DFT results

Within DFT-PBEsol, the Sc₄OsCl₄ (110) surface in C2/c, No. 15 (film 15.9 angstroms in thickness) is found to have a calculated energy band gap of 0.61 eV.

Within WC, Ca4Ag2ZnGa in R-3m is found to have an electronic DOS in a window of about ±0.2 eV centered on the Fermi energy of 0.563 states/eV per atom.

P substituting for Se (site 2 of 5) in Sn4S3Se5 in P3m1 (1 in 15) was studied in HSE06+D3(BJ) (remark: doubtful), where its calculated maximum gap around the Fermi energy equals 0.558 eV.

Within r²SCAN+D3(BJ), a neutral Si-on-In antisite in Ca3CuIn3Si2 in P31m (27-atom cell) is found to have an electronic DOS in a window of about ±0.4 eV centered on the Fermi energy of 0.259 states/eV per atom.